Computed values

Crystal	Symmetry	Theory	V/N [A^3/atom]
Ta₄Pt₂C₃	P3̄m1	r2SCAN	13.1